With LDA, we obtain for Ge4S2TeSe (Pm) (3 + 3 superlattice) a volume of 21.8 Å³/atom.

With LDA, we obtain for ScGaO3 (P6_3/mmc) a density of 5.050 g/cm³, a mean distance to the nearest neighbour of 1.950 Å, a lattice constant a of 3.261 Å, a lattice constant c of 11.62 Å and a mean distance from Sc to its 6 nearest neighbours of 2.118 Å.